DFT results

Task: estimate the PBEsol result for Mg4AgAu3 in Im-3m.
Answer: formation energy from the elements -0.5 eV/atom

Task: estimate the PBEsol result for PdZnAl4 in R-3m.
Answer: formation energy from the elements -0.3 eV/atom

Q: What does PBE+D3(BJ) give for Sb4Se3STe2 in Pm?
A: The formation energy from the elements is -0.2 eV/atom.

Task: estimate the MACE-MPA-0 (machine-learned potential) result for In2GeSiO7 in Cm.
Answer: formation energy from the elements -2.1 eV/atom

Q: What does PBE give for TiSiC2 in P6_3mc?
A: The formation energy from the elements is -0.1 eV/atom.

Q: What does PBE give for AgAu3As4O12 in C2?
A: The formation energy from the elements is -0.7 eV/atom.

Task: estimate the PET-OMat-S (machine-learned potential) result for Na2Li2Se3S in P3m1.
Answer: formation energy from the elements -0.8 eV/atom

Task: estimate the PET-MAD-S 1.6 (machine-learned potential) result for rubidium germanium chloride in P2_1/m.
Answer: formation energy from the elements -1.5 eV/atom

Q: What does PET-OMat-S (machine-learned potential) give for CoPdNi in P-3m1?
A: The formation energy from the elements is 0.1 eV/atom.

Task: estimate the PBE result for ScInAlN3 in Cc.
Answer: formation energy from the elements -0.9 eV/atom

When ZrO2 (baddeleyite, P21/c) is measured, the formation enthalpy is -258.2 kcal/mol.
Q: What does PW91 give for ferroelectric orthorhombic zirconia (remark: doubtful: it includes the strain energy of another functional's geometry)?
A: The formation energy from the elements is -3.5 eV/atom.

Task: estimate the PBE+D3(BJ) result for a sheet of TiS3 in P21/m (1 layer).
Answer: formation energy from the elements -1.1 eV/atom